rVV10 predicts that C6H4N2S4 in P21/c has a threshold energy for strong absorption (10 per micrometer) of 0.372 eV, a reflectance (589 nm) of 20.62 %, a refractive index at 589 nm of 1.609, a k at 589 nm of 1.141, a refractive index at 193 nm of 1.487 and a k at 193 nm of 0.492.